Calculated properties

With r2SCAN, we obtain for a Σ17(334) grain boundary in Mo a grain boundary energy of 2.04 J/m2, an excess volume Vex of 0.212 Å and an area-specific resistance of 0.707 fΩ m². With CCSD(T) at the basis limit, we obtain for the expulsion of CH₂CHF from F₃Si–CH₂CHF₂ a barrier of 1.403 eV and a net energy change on reaction of -0.585 eV. With HSE06 + spin-orbit coupling, we obtain for C for Si in the film (site 11, with 7 Ti and 2 Si as neighbours) at a contact of amorphous Ti0.50Si0.50 on Si, sample 7 a segregation energy relative to the bulk of -0.37 eV and an electron Schottky barrier shift ΔφBn of 0.04 eV. With the mean of r2SCAN and BEEF-vdW, we obtain for the yttrium (0001) surface with adsorbed O atoms an O chemisorption energy at 1/4 ML of -6.35 eV, a ΔE_ads(O, 1/4 → 1/2 ML) of -6.36 eV, an O adsorption energy (θ = 1/2 → 1 ML) of -6.43 eV, a change in surface work function upon adsorption of 1/4 ML of 0.17 eV, a perpendicular O vibrational frequency at 1/4 ML of 203 cm⁻¹ and an energy change ΔE for reversing the order of the top two layers beneath an oxygen adlayer of 0.00 eV per atom. Calculations on a Σ5(210) grain boundary in Cu with C in hole 3, in a 2-fold cell with HSE06 (our DFT code, on a learned potential's structure, mesh ang: 24) yield a segregation energy per point defect of -0.91 eV and a grain boundary energy of 0.37 J/m2. Calculations on the HF reaction at H₂Si in the hydrogen-capped cyclic Si₂O₂ cluster with MP2 (PySCF, basis: jun-cc-pV(Q+d)Z) yield a barrier of 0.363 eV. With BEEF-vdW (Quantum ESPRESSO), we obtain for an O adlayer on a monolayer Re film on Pd(111) under an imposed strain of +4% an O chemisorption energy at 1/4 ML of -4.02 eV and a ΔE_ads(O, 1/4 → 1/2 ML) of -3.64 eV. With kinetic Monte Carlo on the mean of r2SCAN and BEEF-vdW, we obtain for oxygen on Ru(0001), after 1000 L of O2 at 250 K a surface coverage of O atoms of 0.79 ML. With HSE06 + spin-orbit coupling, we obtain for a-Ti₀.₆₂Si₀.₃₈/Si (contact sample 2, dopant: In_Si, plane 3, site 4, NN: 4 Si) a segregation energy relative to the bulk of -1.17 eV and an electron Schottky barrier shift ΔφBn of 0.263 eV. Calculations on As for Si in plane 2 (site 1, with 1 Ti and 4 Si as neighbours) at a contact of amorphous Ti0.50Si0.50 on Si, sample 7 with r2SCAN (VASP, relaxed, k points: 4) yield a segregation energy relative to the bulk of -0.25 eV, an electron Schottky barrier shift ΔφBn of -0.159 eV and a V_doped − V_undoped of 1.06 Å³. With r2SCAN (VASP, relaxed, arrangements: 3, cutoff ev: 520, force limit: 0.025, test path: True), we obtain for a-SiO₂ model B with Cu hopping by the O-Si(IV)-O route around site 70 (Si-O-Si = 132° and 141°, charge q = +1) an Em of 0 eV. Calculations on oxygen chemisorbed on a one-atom-thick technetium overlayer on ruthenium on the (111) face of iridium with r2SCAN (VASP, free layers: 2, k points: 12, layers: 4) yield an O chemisorption energy at 1/4 ML of -3.99 eV and a ΔE_ads(O, 1/4 → 1/2 ML) of -3.66 eV.